First-principles data

With AMSET (on r2SCAN's bands), we obtain for LaSbS₃ (P2₁/c, No. 14) an electron mobility (μ_e) in the PD of 7.1 cm2/V·s and a mobility μ_p of holes in the photodiode material of 17.5 cm2/V·s.

Calculations on In₃GaO₆ (R3̄, No. 148) with an independent-particle absorption spectrum (r2SCAN+rVV10, shifted to HSE06's gap) yield a calculated absorption onset offset E_onset − E_g of 0.56 eV, a birefringence at 589 nm of 0.020 and a real part of the complex refractive index at 589 nm of 2.02.